Calculated properties

| Crystal | System | Functional | Result |
|---|---|---|---|
| antipolar Pbca-HfO2 with 9.38% of the host cations replaced by scandium and 9.38% by vanadium | zero pressure, one Hf26Sc3V3O64 SQS | r²SCAN+rVV10 | effective coordination number of Sc 6.7; mean interatomic distance from Sc to its bonded neighbors 2.154 Å; effective coordination number of Hf 6.8; mean interatomic distance from Hf to its bonded neighbors 2.126 Å; effective coordination number of V 5.2; mean interatomic distance from V to its bonded neighbors 1.903 Å |
| antipolar Pbca polymorph of HfO2 containing 6.25% scandium in its cation sublattice and 3.12% hydrogen in its anion sublattice | zero pressure, one Hf30Sc2O62H2 SQS | r²SCAN+rVV10 | effective coordination number of Sc 7.0; mean interatomic distance from Sc to its bonded neighbors 2.153 Å; effective coordination number of Hf 6.9; mean interatomic distance from Hf to its bonded neighbors 2.131 Å; effective coordination number of O 3.5; mean interatomic distance from O to its bonded neighbors 2.129 Å |